DFT results

[r²SCAN] MgBeGe2As4 (space group I-4), lattice fixed to that of MgBeSi2As4: mean distance to the nearest neighbour = 2.328 Å, mean distance from the Ge site to its 4 nearest neighbours = 2.414 Å
[r²SCAN] ordered Mg0.5Hg0.5O (space group R-3m), under uniaxial strain of +2.4% in the [0001] direction, other dimensions fixed: mean distance to the nearest neighbour = 2.049 Å, longest distance from O to its first shell of neighbours = 2.134 Å
[r²SCAN] chalcopyrite ZnGeAs2 (space group I-42d), +3.6% biaxial strain in the (110) plane, other dimensions held: mean distance to the nearest neighbour = 2.486 Å, shortest distance from Ge to its first shell of neighbours = 2.484 Å, longest distance from Ge to its first shell of neighbours = 2.512 Å
[r²SCAN] MnCoP4 (space group P2/m), lattice fixed to that of MnRuP4: mean distance to the nearest neighbour = 2.295 Å, mean distance from the Co site to its 6 nearest neighbours = 2.326 Å